DFT (r2SCAN) predicts that a Ga atom (bonded to 4 O; 2.23 Å from the defect) at interstitial H (charge -1; as H on metal; nearest metals Zn at 1.7 Å, Zn at 1.7 Å, Ga at 2.2 Å, In at 2.8 Å and In at 3.0 Å) in amorphous form of InGaZnO₄ (remark: not checked against measurements; a learned potential made the glass; usually not the lowest form at this charge; without the cell's charged background, about 0.2 eV higher per unit of positive charge; with the core hole its sign may differ) has an initial-state Ga 1s core-level shift (CLS) from the mean Ga binding energy in the defect-free film of -0.48 eV and a Ga 1s BE shift (initial state only, same atom, defective minus pristine) of -0.12 eV.